First-principles data

Crystal	Symmetry	System	Method	Remark	Vertical photoluminescence energy for hole capture at charge -3 [eV]	E$_{abs}$ for hole photoemission to the valence band from q = -2 (vertical) [eV]
monoclinic hafnia	P2$_{1}$/c, No. 14	Rh$_\text{Hf}$, net spin 1 μB at charge -2 and 0 μB at charge -3, in a metastable form at charge -2	HSE06	the host also self-traps holes; such energies were too low in their lab check	3.22	5.10